RPBE//rev-vdW-DF2 gives CpRu(CO)2Et* → CpRu(CO)2(CHCH3)* + H* on Ru(0001) with 3.1 C$_2$H$_5$ per nm² preadsorbed (1.59 nm² of surface per periodic cell) (remark: the barrier may be too high, as the path starts above the reactants' lowest state; any barrier to entering the layer is left out) a transition-state energy relative to the gas-phase reactant of 1.06 eV.
optB88-vdW//rev-vdW-DF2 predicts that the surface reaction O$_2$(a) → 2 O(a) on rhodium (111) precovered with 1.9 MeCp per square nanometre (1.57 nm² of surface per periodic cell) (remark: the same calculation in rev-vdW-DF2 missed its lab check on clean surfaces' barriers; any barrier to entering the layer is left out) has a transition-state energy relative to the gas-phase reactant of -1.91 eV.
r2SCAN+rVV10//rev-vdW-DF2 gives NH$_3$* dissociation to NH$_2$* and H* on the PhEt-covered Mo(321) surface (1.2 PhEt/nm²) (1.67 nm² cell, PhEt: ethylbenzene) (remark: the same calculation in rev-vdW-DF2 missed its lab check on clean surfaces' barriers; any barrier to entering the layer is left out) a transition-state energy relative to the gas-phase reactant of -0.57 eV.
optB88-vdW//rev-vdW-DF2 predicts that the reaction Ir(Me-amd)(CO)$_2$* → Ir(CH$_3$NC(CH$_3$)NCH$_2$)(CO)$_2$* + H* on Ir(111) precovered with 23.0 B per nm² (1.61 nm² cell, Me-amd: N,N'-dimethylacetamidinate) (remark: the same calculation in rev-vdW-DF2 missed its lab check on clean surfaces' barriers; the surface itself rearranges; the layer rearranges into a lower form than its reference; the search may have missed a lower arrangement of the layer) has a transition-state energy relative to the gas-phase reactant of -1.90 eV.